| Crystal | Theory | Remark | Result |
|---|---|---|---|
| β-Al0.5In0.25Ga1.25O3/β-Al0.75Ga1.25O3 on β-Al0.75Ga1.25O3(001) | a dielectric-dependent hybrid + SOC | this method failed a lab check: barrier for holes | valence band lineup (β-Al0.5In0.25Ga1.25O3 measured from β-Al0.75Ga1.25O3) 0.161 eV |
| Sr0.5Pb0.5ZrO3/SrZrO3 heterostructure, coherently strained to (001)-oriented Ba0.5Sr0.5HfO3 | a dielectric-dependent hybrid + SOC | - | valence band lineup (Sr0.5Pb0.5ZrO3 measured from SrZrO3) 1.218 eV; calculated bandgap of Sr0.5Pb0.5ZrO3 4.335 eV; calculated bandgap of SrZrO3 5.915 eV |
| MgS0.875Te0.125/Ge on Ge(110) | HSE06 + SOC | - | valence band lineup (MgS0.875Te0.125 measured from Ge) -2.272 eV; calculated bandgap of MgS0.875Te0.125 3.439 eV; calculated bandgap of Ge 0.716 eV |
| Al0.5625Ga0.4375N/GaN on AlN(0001) | HSE06 + SOC | this method failed a lab check: barrier for holes | valence band lineup (Al0.5625Ga0.4375N measured from GaN) -0.524 eV |
| K0.5Ag0.5NbO3/LaGa0.25Sc0.75O3 heterostructure, coherently strained to (001)-oriented K0.5Ag0.5NbO3 | a dielectric-dependent hybrid + SOC | - | valence band lineup (K0.5Ag0.5NbO3 measured from LaGa0.25Sc0.75O3) 0.418 eV; calculated bandgap of K0.5Ag0.5NbO3 2.731 eV; calculated bandgap of LaGa0.25Sc0.75O3 6.409 eV |
| In0.1875Al0.75Ga0.0625N/Al0.5625Ga0.4375N on GaN(10−10) | HSE06 + SOC | this method failed a lab check: barrier for holes | valence band lineup (In0.1875Al0.75Ga0.0625N measured from Al0.5625Ga0.4375N) -0.062 eV |
| PbHfO3/LaScO3 on PbHfO3(001) | a dielectric-dependent hybrid + SOC | - | valence band lineup (PbHfO3 measured from LaScO3) 0.811 eV; calculated bandgap of PbHfO3 3.484 eV; calculated bandgap of LaScO3 6.088 eV |
| CaZr0.25Sn0.75O3/KTaO3 heterostructure, coherently strained to (001)-oriented KTaO3 | a dielectric-dependent hybrid + SOC | - | valence band lineup (CaZr0.25Sn0.75O3 measured from KTaO3) -0.558 eV; calculated bandgap of CaZr0.25Sn0.75O3 5.676 eV; calculated bandgap of KTaO3 3.775 eV |